- monoclinic PtZn₈Ga₂ (C2/m): DFT-r2SCAN mean Bader basin volume (Pt) 21.8 Å³, mean Bader basin volume (Zn) 14.5 Å³, mean Bader basin volume (Ga) 18.0 Å³
- monoclinic Cs₂WBrF₆ (C2/m): r²SCAN+U mean Bader basin volume (Cs) 37.5 Å³, mean Bader basin volume (W) 9.4 Å³, mean Bader basin volume (Br) 47.3 Å³, mean Bader basin volume (F) 16.6 Å³
- K3BeCl5 (I4/mcm): r²SCAN+rVV10 mean Bader basin volume (K) 20.6 Å³, mean Bader basin volume (Be) 1.8 Å³, mean Bader basin volume (Cl) 32.6 Å³
- La2PdAu3In4 (P-4m2): DFT-r2SCAN mean Bader basin volume (La) 24.4 Å³, mean Bader basin volume (Pd) 22.9 Å³, mean Bader basin volume (Au) 27.7 Å³, mean Bader basin volume (In) 21.0 Å³
- ZrRh3Al2 (P4/mmm): DFT-r2SCAN mean Bader basin volume (Zr) 13.3 Å³, mean Bader basin volume (Rh) 21.3 Å³, mean Bader basin volume (Al) 5.3 Å³
- monoclinic V₃SIBr₆ (Cm): r²SCAN+U+rVV10 mean Bader basin volume (V) 10.4 Å³, mean Bader basin volume (S) 28.7 Å³, mean Bader basin volume (I) 36.6 Å³, mean Bader basin volume (Br) 32.8 Å³
- tetragonal La₁₂In₃Ga (P4/mmm): DFT-r2SCAN mean Bader basin volume (La) 29.7 Å³, mean Bader basin volume (In) 40.6 Å³, mean Bader basin volume (Ga) 35.5 Å³
- triclinic C₁₆H₁₄N₂O₂S (P1̄): r²SCAN+rVV10 mean Bader basin volume (C) 9.3 Å³, mean Bader basin volume (H) 6.7 Å³, mean Bader basin volume (O) 15.3 Å³, mean Bader basin volume (N) 15.5 Å³, mean Bader basin volume (S) 24.9 Å³
- PbSnTeO6 (P-31c): DFT-r2SCAN mean Bader basin volume (Pb) 22.3 Å³, mean Bader basin volume (Sn) 10.2 Å³, mean Bader basin volume (Te) 8.7 Å³, mean Bader basin volume (O) 15.3 Å³
- tetragonal YMnCuGe₂ (I4̄m2): DFT-r2SCAN mean Bader basin volume (Y) 16.0 Å³, mean Bader basin volume (Mn) 13.5 Å³, mean Bader basin volume (Cu) 14.8 Å³, mean Bader basin volume (Ge) 21.4 Å³
- monoclinic Ba₇Sr₂Ag₂ (Cm): DFT-r2SCAN mean Bader basin volume (Ba) 51.1 Å³, mean Bader basin volume (Sr) 69.2 Å³, mean Bader basin volume (Ag) 53.2 Å³
- BaAgAuZn (R3m): DFT-r2SCAN mean Bader basin volume (Ba) 29.4 Å³, mean Bader basin volume (Ag) 25.7 Å³, mean Bader basin volume (Au) 29.3 Å³, mean Bader basin volume (Zn) 18.9 Å³
- cubic NiRh₂Te₄ (Fd3̄m): DFT-r2SCAN mean Bader basin volume (Ni) 16.4 Å³, mean Bader basin volume (Rh) 17.4 Å³, mean Bader basin volume (Te) 27.1 Å³
- orthorhombic KBa₂NpS₅ (Immm): r²SCAN+rVV10 mean Bader basin volume (K) 25.5 Å³, mean Bader basin volume (Ba) 28.3 Å³, mean Bader basin volume (Np) 17.6 Å³, mean Bader basin volume (S) 35.7 Å³
- trigonal LaInTeO₆ (P3̄1c): DFT-r2SCAN mean Bader basin volume (La) 19.5 Å³, mean Bader basin volume (In) 11.8 Å³, mean Bader basin volume (Te) 8.5 Å³, mean Bader basin volume (O) 15.0 Å³
- LaNiPdSn2 (P4/nmm): DFT-r2SCAN mean Bader basin volume (La) 23.1 Å³, mean Bader basin volume (Ni) 16.6 Å³, mean Bader basin volume (Pd) 23.0 Å³, mean Bader basin volume (Sn) 22.7 Å³